copper magnesium tin sulfide (Cu2MgSnS4) (space group No. 121) by r²SCAN+rVV10 => formation enthalpy -0.73 eV per atom
Fe1 Li1 O4 Ti1 (space group No. 74) by r²SCANh => formation enthalpy -2.58 eV per atom
Ba2 Ga1 Pr1 S5 (space group No. 69), (0 1 1) slab by r2SCAN meta-GGA (remark: 4f levels left out) => IP 5.30 eV
monoclinic thorium dicarbide by r²SCAN+rVV10 => bulk modulus B0 129 GPa
In1 Ti2 V1 (space group No. 123) by r²SCAN+rVV10 => elongation of the equilibrium crystal habit 1, Wulff shape flatness 1.05, percentage area of the main crystallographic form in the equilibrium habit 20.6 %, surface energy weighted by Wulff facet area fractions 2.04 J m⁻², nanoparticle formation energy (size 5 nm) 0.077 eV per atom, equilibrium morphology sphericity 0.96
Er1 Ir1 O4 (space group No. 14) by r2SCAN meta-GGA => volume 11.9 Å³/atom
Sr6Ru3O14 (space group P3) by r2SCAN meta-GGA => modulus of rigidity (G) 24 GPa, modulus of elasticity 62 GPa
Ca1 S4 Sc2 (space group No. 62) by r2SCAN meta-GGA => magnetic moment per atom 0.00 Bohr magnetons per atom
Ag2 P2 Si1 (space group No. 122) by an optimally tuned hybrid (PBE-based) => tuned fraction of short-range exact exchange 19.5 %, ⟨r²⟩ − ⟨r⟩² of the Wannier function used for tuning 3.28 Å²
face-centered cubic lead, (1 1 1) slab by r2SCAN meta-GGA => WF 3.59 eV [observed: work function = 4.05 eV (single crystal, (111) face, angle-resolved photoemission)]
Nb4SiC3 (space group P63/mmc) by r2SCAN meta-GGA => elongation of the equilibrium crystal habit 1.16, Wulff shape flatness 1, percentage area of the main crystallographic form in the equilibrium habit 33 %, surface energy weighted by Wulff facet area fractions 2.17 J m⁻², nanoparticle formation energy (size 5 nm) -0.398 eV per atom, equilibrium morphology sphericity 0.95
Co4 Fe3 Ge1 (space group No. 123) by r2SCAN meta-GGA => bulk modulus B0 201 GPa